[ωB97M-V//ωB97X-D3(BJ)] gas-phase dissociative electron attachment e⁻ + BH(OiPr) → B(OiPr) + H⁻ (remark: not checked against measurements): 0 K thermochemical limit for the reaction = 1.46 eV